{"compound": "sphalerite-type cadmium(II) telluride", "system": "tellurium on the cadmium site (TeCd), charge 0, atom: Cd with 4 Te at 2.76 to 2.88 Å, 4.6 Å from the defect", "method": "r²SCAN ΔSCF", "remark": "such values missed their lab check, which had only other elements", "Cd 3d core-level shift relative to the perfect crystal [eV]": -0.20, "initial-state contribution to the Cd 3d core-level shift relative to the perfect crystal [eV]": -0.19, "ΔE_B(Cd 3d) due to final-state effects (vs. the pristine host) [eV]": -0.01}
{"compound": "zinc-blende GaP", "space_group": "F-43m", "system": "Cd on Ga's site next to O on P's site, charge -2, atom: Cd with 1 O at 2.32 Å, 3 P at 2.57 to 2.72 Å and 1 Ga at 2.79 Å, part of the defect", "method": "r²SCAN ΔSCF", "remark": "such values missed their lab check, which had only other elements; one k-point can split like atoms by about 0.3 eV", "Cd 3d BE shift referenced to the cadmium-on-gallium defect with charge -1 [eV]": -0.40, "initial-state term of ΔE_B(Cd 3d) (reference: Cd on the Ga site, defect charge -1) [eV]": -0.51, "final-state relaxation contribution to the Cd 3d BE shift (reference: Cd on the Ga sublattice at charge -1) [eV]": 0.11}